crystal, space group, case, expt., functional, remark, surface energy [J/m²]
FeCoNi2 (1 1 0) surface, No. 47, 4.0 Å film, -, DFT (r2SCAN), doubtful: it includes the strain energy of another functional's geometry, 2.25
AlBN2 (11-20) surface, No. 156, 5.7 Å film, -, DFT (PBE), -, 0.50
Bi2Se3, Pnma, "(100) surface, 17.5 Å film", -, r²SCAN+rVV10, doubtful: it includes the strain energy of another functional's geometry, 0.24
WSiGe (0 1 0) surface, No. 59, 8.1 Å film, -, DFT (PBE), -, 1.83
CsCl-type PdAl (1 1 0) surface, -, 10.8 Å film, -, optB88-vdW, doubtful: it includes the strain energy of another functional's geometry, 1.31
VTaC2 (10-10) surface, No. 166, 5.3 Å film, -, DFT (PBEsol), -, 3.64
LaB6 (1 1 1) surface, No. 221, 9.5 Å film, -, RPBE+D3, doubtful: it includes the strain energy of another functional's geometry, 1.83
TiO2(B), No. 12, "(0 0 1) surface, 19.0 Å film", "TiO2 (rutile, P42/mnm): mean surface energy 2.2 J/m² (calorimetry)", DFT (PBEsol), doubtful: it includes the strain energy of another functional's geometry, 0.59
RbKCl2, P4/mmm, "(110) surface, 16.4 Å film", -, PET-OMat-S (machine-learned potential), -, 0.10
CrB-type BaPb (0 0 1) surface, -, 7.2 Å film, -, DFT (PBEsol), -, 0.55
Ta (1 1 1) surface, No. 229, 7.6 Å film, Ta (Im-3m): mean surface energy 2.5 J/m² (at the melting point), DFT (PBE), doubtful: it includes the strain energy of another functional's geometry, 2.79
LiZnP, F-43m, "(110) surface, 10.2 Å film", -, PBE+D3(BJ), doubtful: it includes the strain energy of another functional's geometry, 0.94
TiN (0 0 1) surface, -, 10.5 Å film, -, WC, doubtful: it includes the strain energy of another functional's geometry, 1.49
RuRhCo2 (1 1 0) surface, No. 123, 7.4 Å film, -, optB88-vdW, doubtful: it includes the strain energy of another functional's geometry, 2.88
HgTe, F-43m, "(110) surface, 7.1 Å film", -, DFT (LDA), doubtful: it includes the strain energy of another functional's geometry, 0.27
CoAgSb2 (10-10) surface, No. 164, 13.9 Å film, -, DFT (LDA), -, 0.94